Computed values

crystal	symmetry	system	functional	result
RhTiGe	-	thin film exposing the (11-20) face, about 9 Å thick (on the ordered crystal's own axes), with Ir for the outermost Rh	r²SCAN	N(E) within ~0.2 eV of EF 0.738 states/eV per atom
Au3Al2	R-3m	-	LDA	N(E) within ~0.2 eV of EF 0.328 states/eV per atom
wolframite-type MoFeO4	P2/c, #13	(001) slab, 4.9 Å film	GGA-PBEsol	N(E) within ~0.2 eV of EF 0.451 states/eV per atom; spin polarization near the Fermi level -100 %; largest atomic spin magnetic moment 3.237 Bohr magnetons
Cu2BaP2	I4/mmm, #139	-	HSE	N(E) within ~0.2 eV of EF 0.422 states/eV per atom